Computed values

calcium-doped wurtzite ZnO (8.33% of cation sites), (0001) film at -1% biaxial strain, one quasi-random Zn44Ca4O48 cell / DFT-PBEsol (remark: not checked against measurements) / electromechanical coupling kt²: 7.3 %
wurtzite AlN with Lu on 33.3% of the cation sites, (0001) film at -1% biaxial strain, one quasi-random Al32Lu16N48 cell / DFT (LDA) (remark: the same calculation in r2SCAN+rVV10 missed its lab check) / electromechanical coupling kt²: 14.0 %